DFT results

r²SCAN gives Mn₆Co₅Ge (Cmmm) a bulk modulus of 104 GPa.
EAM (force field) predicts that Zr₃Ti₅Co₂Ag₆ (I4mm) (remark: doubtful: it relaxed to a cell whose proportions differ from the given one's by over 8%) has a bulk modulus of 114 GPa.
MACE-MPA-0 (machine-learned potential) gives K₄AuCuP₂ (C2/m) a bulk modulus of 21 GPa.
SevenNet-0+D3(BJ) (machine-learned potential) gives CsSbF₄ (cesium tetrafluoroantimonate(III)) (C2) a bulk modulus of 16 GPa.